## α-quartz SiO2(0001) with 9.7 geminal silanols per nm², then modified (OH replaced by Cl: 0.7 per nm²), recoil ejection of SiCl(OH) from the surface, kick along the outward normal to the group SiCl(OH) as a whole, which has 2 Si-O bonds to the surface and whose Si lies 1.60 Å below the highest atom, 1.44 nm² cell at 0 K
r2SCAN molecular dynamics results
remark: not checked against measurements
estimated outward translational kinetic energy of emitted SiO(OH) far from the surface, given a recoil of 21.83 eV: 0.03 eV
estimated outward translational kinetic energy of emitted SiO(OH)Cl far from the surface, given a recoil of 24.57 eV: 5.40 eV